Calculated properties

Compound, Symmetry, Case, Theory, Remark, Result
Sr2RuSe4, "I4/mmm, tetragonal", -, LDA, -, V/N 25.0 Å³/atom
Ti4C3Bi, "R-3m, rhombohedral", -, GFN1-xTB (tight binding), -, V/N 12.3 Å³/atom
TaAg3, I4/mmm, on the lattice of TaPd3, GGA-PBEsol, -, bulk modulus B0 272 GPa
Ba3Bi2As4, "C2/c, monoclinic", -, PET-OMAD-S+D3(BJ) (machine-learned potential), without LO-TO splitting, highest-frequency Γ mode without LO–TO splitting 190 cm⁻¹
Pb7Se5Te2, "R3m, rhombohedral", -, GGA-PBEsol, -, V/N 38.4 Å³/atom
MgCdZn2Te4, "P3m1, trigonal", -, PET-OMat-S (machine-learned potential), -, V/N 32.5 Å³/atom
C6H5AsO3, "P21/m, monoclinic", at 1 GPa, LDA, -, average electron effective mass 2.14 m_e
Y4Ag2ZnGa, "R-3m, rhombohedral", -, r²SCAN, -, electronic DOS in a window of about ±0.2 eV centered on the Fermi energy 0.643 states/eV per atom; G_VRH 32.25 GPa; isotropic Young's modulus in the Voigt–Reuss–Hill (VRH) scheme 83.94 GPa; C11 118.9 GPa; C12 49.61 GPa; C13 43.83 GPa